{"formula": "tetragonal CaMgNiGe₂", "sg": "I4̄m2", "case": "neutral interstitial O, 25-atom cell", "xc": "r²SCAN-L", "density of electronic states g(E) within roughly 0.4 eV on either side of the Fermi level [states/eV per atom]": 0.444}
{"formula": "tetragonal Sc₅Pd₂Au", "sg": "I4/mcm", "case": "Zr incorporated on the Sc sublattice (12-fold site), 1 in 20", "xc": "r²SCAN-L", "density of electronic states g(E) within roughly 0.4 eV on either side of the Fermi level [states/eV per atom]": 1.158}